Calculations on LiSr₂Ge₃ (Fmmm, orthorhombic) (r2SCAN-optimized geometry with lattice parameters a < b < c) with LAK + Boltzmann transport with a constant mean free path (remark: not checked against measurements) yield an orbital MR (B ⊥ I, Bλ = 100 T nm, three-axis average) of 0.98 %, an orbital MR (B ⊥ I, Bλ = 1000 T nm, three-axis average) of 45 %, a relative resistivity change from orbital motion in a longitudinal magnetic field, averaged over three axes at Bℓ = 100 T nm of 0.26 % and a relative resistivity change from orbital motion in a longitudinal magnetic field, averaged over three axes at Bℓ = 1000 T nm of 3.8 %.

With DFT-PBEsol, we obtain for coherently strained Nb on Ru(0001) (remark: the same calculation in r2SCAN+rVV10 missed its lab check on wetting) a wetting energy per atom for monolayer 1 (relative to unstrained bulk metal, negative if wetting is favorable) of 0.10 eV, a formation energy per atom of monolayer 2 relative to the unstrained bulk metal of 0.29 eV, a formation energy per atom of monolayer 3 relative to the unstrained bulk metal of 0.40 eV, a change in surface free energy from the first ML at 0 K, with the metal chemical potential set to the bulk metal of 0.25 J/m^2 and a burial energy per atom of the first monolayer, below the substrate's top layer of 0.04 eV.

With ωB97X-D3(BJ), we obtain for gaseous SiF3(acac)⁻ (doublet, anion of: (acetylacetonato)trifluorosilane) a ZPVE of 3.299 eV.

Calculations on Si_Ga at the ISF on the (111) plane in GaSb (gallium antimonide) (F4̄3m, cubic) (defect charge of +1) with PBEsol on r2SCAN geometries (remark: not checked against measurements) yield a dopant segregation energy at the site closest to the fault plane, taken from the side of the polar fault with the lower dopant energy, negative values meaning segregation is favored of -0.011 eV.

Calculations on Pca2_1 Hf₀.₅Zr₀.₅O₂:(Gd,Si) with 6.25% Gd and 3.12% Si on the cation sublattice and 1.56% charge-compensating V_O on the O sublattice (zero external stress, single Zr₁₅Hf₁₄Gd₂SiO₆₃ SQS cell, concerted ferroelectric switching by O migration across the cation layers via Pbcm) with r2SCAN+rVV10 (remark: not checked against measurements) yield a barrier height for polarization switching of 135.6 meV per formula unit, an energy offset of the reversed-polarization state from the starting state, without dopant migration of 14.0 meV per formula unit and a half of the polarisation reversal 2P_s along the c-axis of 71.2 μC cm⁻².

With r2SCAN-D4//ωB97X-D3(BJ), we obtain for dissociative ionization of gas-phase InOF by electron impact to give InF⁺ + O + 2e⁻ (remark: not checked against measurements) a 0 K thermochemical limit for the reaction of 12.07 eV.

With transition-state theory on ωB97M-V//r2SCAN+rVV10, we obtain for tetrakis(dimethylamido)hafnium adsorbed on a full inhibitor layer of acetic acid (bound by AcOH + OH* → C2H3O2* + H2O; 4.5 per nm²), less one molecule per cell, on hydroxylated m-ZrO₂(1̄11) surface (4.5 bridging OH/nm²) (supercell area 1.33 nm², p_gas = 10 Pa) (remark: not checked against measurements; with estimated vibrations) a log10 θ_eq of the intact molecule at 250 °C, neglecting reactions of -10.6.

With r2SCAN + Boltzmann transport with a constant mean free path, we obtain for beta-brass (CuZn) (Pm3̄m, cubic) (relaxed using the r2SCAN functional) (remark: this method missed its lab check) a 295 K Hall concentration (unsigned, from the mean Hall coefficient) of 13.9 ×10²² cm⁻³ and a Hall mobility at 295 K normalized to a 1 nm mean free path of 0.628 cm2/V·s.

Calculations on RhHg2 (P4/mmm) (r2SCAN structure) with HSE06 + Boltzmann transport with a constant mean free path (remark: the same calculation in r2SCAN missed its lab check; a component's sign depends on the scattering that is assumed) yield an ordinary low-field Hall coefficient R_H for B ∥ a at 295 K (negative for electrons) of -2.93 ×10⁻¹⁰ m³/C, a weak-field ordinary Hall constant at 295 K for a c-axis field (positive if hole-like) of 0.485 ×10⁻¹⁰ m³/C and an orientation-averaged normal Hall coefficient at 295 K (low field, negative for n-type conduction) of -1.79 ×10⁻¹⁰ m³/C.

With RPBE on r2SCAN+rVV10 geometries, we obtain for single Sr atom on defective monolayer h-BN (free-standing, 4-atom vacancy: one B and its three first neighbours) (remark: the same calculation in r2SCAN+rVV10 missed its lab check) a depth of the deepest binding site below the free-atom energy (positive if bound) of 0.38 eV, an E_TS (through-sheet penetration, free atom = 0) of 1.40 eV, an energy of the lowest-energy site referenced to the adatom on the pristine sheet of -0.51 eV and a transition-state energy for passing through the sheet, relative to an adatom on the pristine sheet of 1.27 eV.

Calculations on TiO₂:Al,Ta (rutile, 1 Al_Ti + 1 Ta_Ti in 8 f.u.) (lowest-energy arrangement considered, (101) film with in-plane lattice parameters fixed to those of SnO₂, SG P1) with HSE06 on r2SCAN+rVV10 geometries (remark: not checked against measurements; for one orientation of the dopants) yield a calculated electronic band gap of 3.7 eV.

With PBEsol on HSE06 geometries, we obtain for substitutional Mn on the Ga site in hexagonal gallium nitride (charge 0, spin 2, about C3v symmetry, nucleus: Ga with 4 N at 1.93 to 1.96 Å, 3.19 Å from the atom with the most spin, mean of 6 alike) a net spin within the atom's Voronoi cell of 0.015 electrons.